First-principles data

When gaseous LaCl3(C2H4) (name: trichloro(ethylene)lanthanum) is calculated with binary-encounter-Bethe (BEB) theory on Hartree-Fock orbitals with an ωB97M-V threshold (remark: not checked against measurements; Hartree-Fock's electronic state may differ from DFT's), the total cross section for ionization by electron impact at 12 eV is 0.272 Å², the total cross section for ionization by electron impact at 15 eV is 2.98 Å², the total cross section for ionization by electron impact at 20 eV is 7.50 Å², the total cross section for ionization by electron impact at 30 eV is 13.3 Å², the total cross section for ionization by electron impact at 50 eV is 18.1 Å² and the total cross section for ionization by electron impact at 70 eV is 19.0 Å².

When an In atom (bonded to 5 O; 3.78 Å from the defect) at an O vacancy holding one H (charge +1; as H on metal; the missing O was bonded to 3 In and 1 Zn; nearest metals Zn at 1.6 Å, In at 2.1 Å, In at 2.6 Å, Zn at 3.0 Å and In at 3.0 Å) in amorphous In-Ga-Zn-O (In:Ga:Zn = 5:1:3) is calculated with r2SCAN (remark: not checked against measurements; a learned potential made the glass; without the cell's charged background, about 0.2 eV higher per unit of positive charge; with the core hole its sign may differ), the initial-state contribution to the In 1s binding energy shift from the average over In atoms in the defect-free film is 0.16 eV and the In 1s BE shift (initial state only, same atom, defective minus pristine) is 0.53 eV.

We ran rev-vdW-DF2 on the reaction CH2CHC* → CHCHC* + H* on Si-terminated TaSi2(10-12) (remark: this method missed its lab check; the surface itself rearranges) and found that its Ea from the adsorbed reactant is 0.61 eV.

When anatase TiO2 co-doped with 1 Ca substituting for Ti and 2 interstitial H per 16 formula units (stress-free C2 structure, lowest-energy arrangement identified) is calculated with r2SCAN+rVV10 (remark: not checked against measurements), the average length of the bonds to titanium is 1.941 Å, the length of the shortest bond to any titanium atom is 1.821 Å, the effective co-ordination number of titanium is 5.7, the maximum deviation of titanium from its ideal crystallographic position is 0.14 Å, the average length of the bonds to calcium is 2.239 Å and the length of the shortest bond to any calcium atom is 2.214 Å.